Computed values

Y8As4P3S [R-3m, rhombohedral] by DFT (PBEsol) → density of states N(E) averaged over approximately E_F ± 0.4 eV 0.174 states/eV per atom
BaRh2Zn2 [I4/mmm, tetragonal], Sr dopant on a Ba site (Sr_Ba), 1 in 5 by hybrid DFT (HSE06) → density of states N(E) averaged over approximately E_F ± 0.4 eV 0.258 states/eV per atom
SnSiGe2 [Pmc21, orthorhombic] by HISS → calculated min. direct gap 0.694 eV
Pd6Ge2Sb [P-62m] by DFT (PBEsol) → elastic constant C33 163.9 GPa, elastic constant C44 67.62 GPa, Poisson's ratio (Voigt–Reuss–Hill average) 0.372, longitudinal sound speed in the polycrystalline material 4.591 km s⁻¹, isotropic aggregate V_S 2.073 km s⁻¹, elastic Debye temperature θ_D 279.4 K
RbAgBr3 [I4/m, tetragonal] by DFT (PBEsol) → volume 30.0 Å³ per atom
SrPt4Sb6 [C2/c, monoclinic] by PET-OMat-S (machine-learned potential) → heat of formation -0.59 eV per atom
CuGeSiP3, (010) thin film, about 8 Å thick (on the ordered crystal's own axes) by DFT (PBEsol) → density of states N(E) averaged over approximately E_F ± 0.2 eV 0.249 states/eV per atom
Ti2Se3 [R-3c], (10-11) surface, 10.3 Å film by hybrid DFT (HSE06) → calculated band gap E_g 0.39 eV
Ti2SnS4Te2 [Cm] by optB88-vdW → heat of formation -1.01 eV per atom
BaTa2As2O11 [R-3m, rhombohedral], Ge dopant on an As site (Ge_As), 25% Ge by hybrid DFT (HSE06) → calculated largest spacing between adjacent energy levels near the Fermi level 3.668 eV, calculated energy separation between the highest filled and lowest empty states 0.000 eV, M_tot per cell 1 μB
YPd2Ga [Pnma], (100) surface, 10.9 Å film by DFT (PBEsol) → WF 4.43 eV
Hf2TiTe6 [P-3m1, trigonal] by r²SCAN+D3(BJ) → cell parameter a 3.911 Å, c-axis length 20.01 Å